LAK + Landauer transport run on Mg in the Σ = 5 (210) symmetric tilt boundary of fcc Al, tilt axis [001], substituting for Al, 2.8 solute atoms per nm² (remark: the same calculation in r2SCAN missed its lab check on pure metals' clean boundaries; may not be converged) finished: solute contribution to the specific grain boundary resistance = 0.123 fΩ m², specific resistance = 0.572 fΩ m², average electron reflection coefficient = 44.2 %, conductance per area from the Landauer formula = 0.7722 ×10¹⁵ S/m²
HSE06 run on calcium- and germanium-codoped wurtzite GaN, with 12.5% and 12.5% of cation sites occupied, respectively, stress-free, one quasi-random Ga36Ca6Ge6N48 cell (remark: not checked against measurements) finished: lattice parameter a = 3.253 Å, lattice parameter c = 5.246 Å
B3LYP-D4/C-PCM run on the aqueous cleavage of the Ge-O bond of Ge(OH)3-OGe(OH)3 (a cluster model of GeO2) by HF, no further explicit waters, etchant at 1 mol/L, associative path (remark: this method missed its lab check) finished: Gibbs free energy increase at 25 °C between the two points that define the ωB97M-V barrier = 69.2 kJ mol⁻¹
r²SCAN on HSE06 geometries run on α-GaN, Mn_Ga-Ge_Ga complex, charge 0, spin 5/2, about C1 symmetry, nucleus: Ga with 4 N at 1.89 to 2.01 Å, 3.18 Å from the atom with the most spin (remark: the isotropic part lacks core polarization; in a test radical the isotropic part was over 25% off the all-electron value) finished: Fermi contact term for ⁶⁹Ga = 11.8 MHz, Ga-69 dipolar hyperfine constant A_dip (A∥ = A_iso + 2A_dip) = 0.54 MHz
DD-r²SCAN run on monoclinic Ga2O3, Se_O, on the O site with 4 Ga neighbours at a mean 2.01 Å, net spin 1 μB at charge +5 and 0 μB at charge +4 (remark: it has rearranged away from the named sites; one charge is never the lowest (negative U); an unsure charge correction; the host also self-traps holes; such values missed their lab check) finished: E_abs for hole photoemission to the valence band from q = +5 (vertical) = 2.75 eV
LDA run on antipolar orthorhombic (Pbca) ZrO2 co-doped with 3.12 cat.% Si and 3.12 cat.% Sn, stress-free, one quasi-random Zr30SiSnO64 cell (remark: not checked against measurements) finished: shortest pseudocubic lattice parameter = 4.976 Å, median of the three pseudocubic lattice parameters = 5.028 Å, longest pseudocubic lattice parameter = 5.191 Å
DD-PBE0 run on H interstitial in an amorphous Sn-Zn mixed oxide (Sn:Zn = 1:1 by moles of metal), 18 sampled sites that can trap electrons, Fermi level at the conduction band minimum (remark: a learned potential made the glass; not checked against measurements) finished: proportion of sites with equilibrium charge state +1 = 94 %, proportion of sites with equilibrium charge state -1 = 6 %
r²SCAN run on (100) surface of TiN, initially bare, with 8.4 oxygen atoms added per square nanometer, recoil ejection of N from the surface, kick along the outward normal to the N atom, which has 3 N-Ti bonds to the surface and lies 2.26 Å below the highest atom, 0.71 nm² cell at 0 K (remark: not checked against measurements) finished: rigid dissociation energy for loss of neutral N (no atoms relaxed) = 7.43 eV
CCSD(T) with measured sublimation enthalpies and rev-vdW-DF2's formation energy of the solid run on the reaction MoO2Cl2(g) + 9 SiH2I2(g) → MoSi2(s) + 2 SiI3OH(g) + 4 SiHI3(g) + SiCl2(g) + 6 H2(g) finished: ΔHr at 298 K = -4.47 eV
r²SCAN-D4//ωB97X-D3(BJ) run on gaseous AlMe2(hmds), name: (bis(trimethylsilyl)amido)dimethylaluminium (remark: not checked against measurements; the ion is at best metastable) finished: adiabatic electron affinity Eea = 0.13 eV, VDE (anion) = 1.23 eV
DD-PBE0 run on Cl_O defect in amorphous In2O3, at an O site originally bonded to In at 2.09 Å, In at 2.14 Å, In at 2.21 Å, In at 2.27 Å (remark: a learned potential made the glass; not checked against measurements; one site in one model; a lower form of another sort isn't counted) finished: Fermi level, counted upwards from the conduction band minimum, at which the ion takes two electrons and parts into a neutral O vacancy and a distant ion (charge +1) = 0.36 eV
r²SCAN run on amorphous In-Ga-Zn-O (In:Ga:Zn = 2:3:1), O atom (bonded to 3 In, 1 Ga and 1 Zn; to 1 In, 1 Ga and 1 Zn without the defect; 2.62 Å from the defect) at an O vacancy with one H 4.2 Å away (charge -1; as H on metal; the missing O was bonded to 2 In and 2 Ga; the metals nearest to the vacant site are In at 1.6 Å, Zn at 1.8 Å, Ga at 1.9 Å, Ga at 3.1 Å and Ga at 3.6 Å) (remark: not checked against measurements; a learned potential made the glass; it may ionize in a larger cell; metals trap two of the electrons, and in HSE06 such forms are almost never as stable as charge +1; without the cell's charged background, about 0.2 eV higher per unit of positive charge; with the core hole its sign may differ) finished: ΔEB(O 1s, initial state) with respect to the pristine-film O average = -0.71 eV, initial-state ΔBE(O 1s) vs. the same atom without the defect = 0.02 eV
HSE06-D3(BJ)//r²SCAN+rVV10 with a CCSD(T) cluster correction run on hydroxylated α-cristobalite SiO2(101) (4.9 OH/nm², single silanols), etch step (*O)3SiF + H2O(g) → (*O)2SiF(OH) + *OH (H2O breaking the Si-O back bond; biaxially strained by -4%), 1.50 nm² cell (remark: r2SCAN+rVV10 missed its lab check on barriers) finished: E_act (adsorbed reactants → TS) = 2.07 eV, transition state energy ETS referenced to the free reactants = 1.42 eV, reverse barrier = 1.61 eV
PBEsol at r²SCAN's lattice run on wurtzite AlN, P_Al, charge -2, Cs symmetry finished: interatomic distance d_P–N from the defect P, averaged over 2 adjacent N atoms = 1.845 Å
PBEsol run on wurtzite BeO, antimony diffusing interstitially, path: the lowest for long-range travel within one plane, charge -1 (remark: a rival form or path lies close; not checked against measurements) finished: lowest principal value of the elastic dipole difference, saddle point minus orientation-averaged ground state (positive = expansive) = -12.2 eV, second-largest eigenvalue of the migration dipole tensor P_sad − ⟨Pgs⟩, ground state averaged over its orientations, positive sign for dilation = -5.1 eV, largest eigenvalue of ΔPij = Pij(saddle) − ⟨Pij(ground state)⟩ averaged over orientations (positive for lattice expansion) = 21.1 eV
LAK ΔSCF on r²SCAN geometries run on amorphous Ga-Zn oxide (Ga:Zn = 1:5), Ga atom (with a share of the trapped electrons; neighbours O at 1.93, 1.96 and 2.03 Å; nearest metal Zn at 2.43 Å; 2.77 Å from the defect) at interstitial H (charge -1; as a hydroxyl; nearest metals Zn at 2.4 Å, Zn at 2.6 Å, Zn at 2.7 Å, Zn at 2.7 Å and Zn at 2.7 Å) (remark: not checked against measurements; a learned potential made the glass; metals trap two of the electrons, and in HSE06 such forms are almost never as stable as charge +1; includes a lasting rearrangement of the glass; without the cell's charged background, about 0.2 eV higher per unit of positive charge) finished: core-electron binding energy shift ΔCEBE of Ga 2p from the Ga mean in the defect-free film = -0.30 eV